Formula, System, Functional, Remark, Signed vertical distance of Sb above the clean slab's top atoms [Å], Sb off-centering distance [Å], Sb–Ir nearest-neighbour distance [Å], QTAIM charge of Sb [e], Δr_max (host atoms) [Å]
single Sb_Ir defect on a site 0.7 Å under the stepped (211) surface of Ir, Sb moves off-site on relaxation, rev-vdW-DF2, "metastable, as the impurity lies lower away from the site", 0.32, 1.12, 2.82, 0.61, 0.13